Simulation summary

* LiLuS<sub>2</sub> [R-3m, No. 166]: PBEsol, Reuss's bound at 300 K Reuss bulk modulus at 300 K by PBEsol 49 GPa
* LiCeSn [P6<sub>3</sub>mc, No. 186]: DFT-r2SCAN density 5.58 g/cm³, energy above competing phases -53 meV/atom, cohesive energy 3.64 eV/atom, states at Fermi level 0.10 per eV per atom
* Rb2NaLaSb2 [P-4m2]: DFT-HSE06 theoretical band gap 1.76 eV
* Ta<sub>3</sub>Re [Pm-3n, No. 223]: DFT-r2SCAN formation energy -0.23 eV per atom
* GePO2F5 [I212121]: DFT-r2SCAN formation energy -2.51 eV per atom
* Rb<sub>2</sub>LiTaO<sub>4</sub> [I-4, No. 82]: r2SCAN+rVV10 density 5.08 g/cm³, energy above competing phases 32 meV/atom, cohesive energy 5.39 eV/atom
* Li<sub>3</sub>AlP<sub>2</sub> [I-42d, No. 122]: LAK formation energy -0.83 eV per atom
* BaSn<sub>2</sub>As<sub>2</sub> [R-3m, No. 166]: r2SCAN+rVV10 formation energy -0.66 eV per atom
* Ta<sub>3</sub>Mo<sub>3</sub>BP<sub>2</sub> [P-62m, No. 189]: DFT-r2SCAN formation energy -0.68 eV per atom
* TlAu<sub>3</sub>S<sub>2</sub> [R-3m, No. 166]: r2SCAN+rVV10 volume 27.3 Å³ per atom
* vacancy-ordered double perovskite Rb<sub>2</sub>PtI<sub>6</sub>: rev-vdW-DF2 formation energy -0.80 eV per atom
* TiNbO<sub>3</sub> [R3c, No. 161]: r2SCAN+U largest atomic moment 0.74 μB, magnetisation 0.00 T, lead of parallel spins over the best other order -61 meV per magnetic atom